rhombohedral ordered Hg$_{0.25}$Zn$_{0.75}$S$_{0.25}$Te$_{0.75}$ [R3m] / DFT (PBEsol) / ΔE$_f$ -0.36 eV atom⁻¹
trigonal PbRaSeO$_6$ [P312] / r2SCAN meta-GGA / ΔE$_f$ -1.34 eV atom⁻¹